When the (202̄1) surface of W₂OsN (space group P6̄m2, no. 187) is calculated with r2SCAN, the surface energy is 3.47 J/m². When Mg₅InSb₄ (space group P2/m, no. 10) is calculated with r2SCAN, the volume per atom is 27.0 A^3/atom. We ran r2SCAN on ZrTaRu2SbTe (space group P-4m2) and found that its bulk modulus B0 is 168 GPa. We ran r2SCAN on Ni₂BeSi (space group Pmn2₁, no. 31) and found that its theoretical density is 6.48 g cm⁻³, its energy relative to the most stable decomposition products is 66 meV per atom, its cohesive energy Ec is 4.90 eV atom⁻¹ and its Fermi-level density of states is 0.31 per eV per atom. When hexagonal MoTe₂ is calculated with G0W0 from r2SCAN (with r2SCAN's spin-orbit coupling added), the computed Eg^dir (G0W0+SOC) is 1.20 eV and the smallest vertical gap minus band gap by single-shot GW including spin-orbit effects is 0.13 eV. When LaBi7Se12 (space group P21/m) (face: (2 0 -1)) is calculated with a learned potential, on slabs that it relaxed and DFT didn't, the area-weighted surface energy of the Wulff shape (MLIP-relaxed slabs, no DFT relaxation) is 0.41 J/m², the surface area share of the dominant form in the equilibrium morphology (slabs relaxed by ML potential, not DFT) is 38 %, the flatness of the Wulff polyhedron based on surface slabs relaxed only with a machine-learned force field is 1.5, the Wulff shape elongation (MLIP-relaxed slabs, no DFT relaxation) is 1.17, the sphericity of the equilibrium crystal shape from slabs relaxed with a machine-learning potential rather than DFT is 0.88 and the A_{20−1}/A_total in the Wulff construction (slabs relaxed by MLIP, not by DFT) is 0.00 %. When ZrGe₈Si₃Se₂₄ (space group C2, no. 5) is calculated with HSE06, the computed band gap is 2.01 eV. When ZnBeSe₂ (space group I4̄2d, no. 122) is calculated with HSE06, the computed minimum direct band gap is 3.61 eV. We ran r2SCAN+U on Ca₇Fe₈BTe₈O₄₈ (space group P1, no. 1) and found that its theoretical density is 4.60 g cm⁻³ and its energy relative to the most stable decomposition products is 69 meV per atom. We ran r2SCAN on Mn₆TiO₈ (space group Fm3̄m, no. 225) and found that its ΔEf is -2.15 eV atom⁻¹. When LiSc7Ta4WC9F6 (space group Cm) is calculated with r2SCAN, the G-modulus is 75 GPa and the elastic modulus (E) is 182 GPa. We ran r2SCANh on Lu14YAgBi16O48 (space group P1) and found that its computed band gap is 1.82 eV. When Sr₄Ag₇Se₈ (space group P3m1, no. 156) is calculated with r2SCAN, the theoretical density is 5.89 g cm⁻³, the energy relative to the most stable decomposition products is 37 meV per atom, the cohesive energy Ec is 3.54 eV atom⁻¹ and the Fermi-level density of states is 0.33 per eV per atom. We ran r2SCANh on Cd₇InP₁₆ (space group P1, no. 1) and found that its computed band gap is 0.80 eV. When BaLaFeHfO6 (space group Pc) (ion: O, by: vacancy, directions: 1) is calculated with HSE06 (on a learned potential's structures, which DFT didn't relax again where its forces were small, with any size correction from that potential's own relaxations, and in HSE06's lattice) (remark: here with no correction for the supercell's size), the V_O hopping barrier E_mig for the easiest percolating pathway at the HSE06 level is 0.60 eV. When Lu₆Nb₃C₈ (space group P1, no. 1) is calculated with r2SCAN, the G-modulus is 117 GPa and the elastic modulus (E) is 277 GPa. We ran r2SCAN on Mg₃Ga₈Al₂Sn₃P₁₆ (space group P23, no. 195) and found that its volume per atom is 22.0 A^3/atom. We ran r2SCAN on Ti7CuAl4 (space group Pm) and found that its ΔEf is -0.29 eV atom⁻¹. We ran r2SCAN+rVV10 on the (110) surface of ordered Cd₀.₂₅Zn₀.₇₅SnN₂ (space group P4̄, no. 81) and found that its surface energy is 1.83 J/m². We ran r2SCANh on Ag₆NbP₅N₁₂ (space group Pc, no. 7) and found that its computed band gap is 2.81 eV. We ran r2SCAN+U on α-Na₂Ti₃Cl₈ and found that its computed band gap is 2.08 eV. We ran r2SCAN+rVV10 on Sr₄Bi₂O (space group P2₁/c, no. 14) and found that its volume per atom is 33.2 A^3/atom. We ran r2SCAN on Cd₂Pt₃S₈ (space group R3̄m, no. 166) and found that its theoretical density is 6.60 g cm⁻³ and its cohesive energy Ec is 3.68 eV atom⁻¹. We ran r2SCAN on the (100) surface of spinel MgSc2Se4 (space group Fd-3m) and found that its surface energy is 0.54 J/m².